Mg3As2 (space group Pn-3m) was studied in DFT (r2SCAN), where its formation energy equals -0.62 eV/atom. Experiment gives Mg3As2 (cubic, Ia-3) a formation enthalpy of -421 kJ/mol. Within DFT-LDA, KLaTi2O6 (space group P4/mmm) (under biaxial strain of +3% in the (100) plane, other dimensions fixed) is found to have an energy relative to the unstrained cell of 28.60 meV/atom and a mean in-plane stress, positive in tension of 12.69 GPa. ZrFeH2 (space group Cmmm) was studied in DFT (PBEsol), where its density of states within about 0.2 eV of the Fermi level equals 0.621 states/eV per atom and its spin polarisation near the Fermi level equals -14.01 %. FeCoB2 (space group I-4m2) was studied in DFT (PBE), where its volume equals 7.9 Å³/atom. WGeC2 (space group P3m1) was studied in DFT (PBE), where its density of states within about 0.2 eV of the Fermi level equals 0.237 states/eV per atom and its mean Fermi velocity equals 5.192 10⁵ m/s. A 2D slab of GeBi2Te4 (biaxially strained in plane by +1%) was studied in DFT (PBE), where its energy relative to the unstrained cell equals 1.188 meV/atom and its mean in-plane stress, positive in tension equals 0.961 N/m. AlB2-type NbB2 (+1.2% (0001) biaxial strain) was studied in DFT (PBEsol), where its computed band gap equals 0.00 eV. Experimentally, unstrained NbB2 (AlB2 type, P6/mmm) has a band gap of 0 eV (a metal, no gap). Within DFT (PBEsol), NiRu3Al3 (space group Cm) (lattice fixed to that of NiCu3Al3) is found to have a mean distance to the nearest neighbour of 2.468 Å and a mean distance from the Ru site to its 14 nearest neighbours of 2.713 Å. K3Mn2VO8 (space group P-3m1) was studied in DFT (r2SCAN), where its net magnetic moment equals 0.43 μB/atom. Within DFT-LDA, MnBiS3 (space group C2/m) is found to have a computed band gap of 0.38 eV. SnSSe (space group C2/m) was studied in SevenNet-l3i5+D3(BJ) (machine-learned potential), where its energy relative to the Cm order with 50% unlike pairs equals -5.584 meV/atom. PtCoOSe (space group R3m) (+2.25% [1-100] uniaxial strain) was studied in DFT (r2SCAN), where its mean Fermi velocity equals 4.276 10⁵ m/s. Mo4MnFeB4 (space group P4/m) (+2% (001) biaxial strain) was studied in SevenNet-0 (machine-learned potential), where its volume equals 10.7 Å³/atom. Within DFT (PBEsol), LaSi2TaO8 (space group I-4m2) (at 7.5 GPa) is found to have a volume of 11.3 Å³/atom. Within vdW-DF-cx, ordered Sn0.5Ge0.5O2 (space group Pnc2) (remark: doubtful) is found to have a hole mass (harmonic mean over directions) of 2.093 m_e. Within DFT (PBE), Sc2InN3 (space group I4/mmm) (-1% biaxial strain in the (001) plane) is found to have a lattice constant a of 3.203 Å, a lattice constant c of 13.95 Å, a density of 5.726 g/cm³, a mean distance to the nearest neighbour of 2.238 Å, a shortest distance from In to its first shell of neighbours of 2.265 Å and a longest distance from In to its first shell of neighbours of 2.398 Å. CuPt-ordered Ga2PAs (space group R3m) was studied in DFT (PBEsol), where its volume equals 21.8 Å³/atom. A 2D slab of ScSbSeTe2 was studied in WC (remark: doubtful), where its electron affinity equals 5.01 eV. Within HSE06+D3(BJ)-ATM, SnC2O6 (space group C2) is found to have a computed smallest direct gap of 5.223 eV. ordered Ta0.5Nb0.5C (space group P-6m2) was studied in PET-OMat-S (machine-learned potential), where its formation energy equals -0.50 eV/atom. In2PSb (space group P3m1) (-3.6% biaxial strain in the (10-10) plane) was studied in SevenNet-0 (machine-learned potential), where its volume equals 30.4 Å³/atom. Within PET-MAD-S 1.6+D3(BJ) (machine-learned potential), ordered InSe0.5S0.5 (space group Pm) (61% unlike-species pairs, Pm ordering) is found to have an energy relative to the Pm order with 50% unlike pairs of -1.749 meV/atom. A 2D slab of WSe2 was studied in GFN1-xTB (tight binding), where its computed band gap equals 2.04 eV. MnFe2Pt4Co5 (space group Pmmm) was studied in DFT (PBEsol), where its density of states within about 0.4 eV of the Fermi level equals 1.198 states/eV per atom, its spin polarisation near the Fermi level equals -16.84 % and its largest spin moment on one atom equals 3.012 μB.